Simulation summary

Q: What does r²SCAN give for monoclinic Al8YRb (C2/m) (+1.5% biaxial strain in the (010) plane)?
A: The N(E) within ~0.2 eV of EF is 0.236 states/eV per atom.